DFT results

We ran r2SCAN on Sr3Pt2O6 [C2/c] (at 600 K) and found that its cubic-to-harmonic force ratio in percent at classical thermal displacements is 21, its four-phonon scattering as a percentage of all scattering of heat-carrying phonons is 10 and its off-diagonal contribution to lattice thermal conductivity in percent is 18.
When CuNi2IrO6 [R3] (at 300 K) is calculated with r2SCAN+U, the cubic-to-harmonic force ratio in percent at classical thermal displacements is 16, the four-phonon scattering as a percentage of all scattering of heat-carrying phonons is 5 and the off-diagonal contribution to lattice thermal conductivity in percent is 2.